Crystal, Functional, Remark, Result
CuAl2 (110) [I4/mcm] deposited on AlAs (110) [F-43m], r²SCAN+rVV10, -, shortest distance across 2.39 Å; interface dipole -0.205 eV
AgGaS2 (101) [I-42d]/MgO (100) [Fm-3m], r²SCAN+rVV10 with HSE06 band edges, -, valence offset (film less substrate) 2.37 eV; conduction offset (film less substrate) -2.05 eV
Zn (0001) contact to monolayer MoSi2N4, r²SCAN+rVV10 with HSE06 band edges, "this method failed a lab check: a barrier's change between two contacts, against spectra", electron barrier 0.340 eV; hole barrier 2.04 eV
BiInO3 (010) [Pna2_1] deposited on BaBiO3 (10-1) [C2/m], r²SCAN+rVV10, -, work of separation 1.50 J/m²; shortest distance across 2.16 Å; interface dipole 0.721 eV
"Y2MoO6 (010) [C2/c] deposited on CaF2 (110) [Fm-3m], fit 2", r²SCAN+rVV10, -, work of separation 1.04 J/m²; shortest distance across 2.17 Å; interface dipole 2.04 eV
I-43d Cu15Si4(110) on R-3c PrAlO3(10-14), r²SCAN+rVV10, this method failed a lab check: work of separation, work of separation 1.14 J/m²
Cr3Si on AlGaSb2 (001), r²SCAN with HSE06 band edges, this method failed a lab check: a barrier's change between two contacts on one III–V crystal; this method failed a lab check: a barrier's change between two nitrides or other such compounds on Si or Ge, electron barrier 0.106 eV; hole barrier 0.742 eV
P63mc GaN(10-10) on C2/c BiVO4(11-1), r²SCAN+rVV10, -, work of separation 1.10 J/m²; shortest distance across 1.89 Å; interface dipole 0.489 eV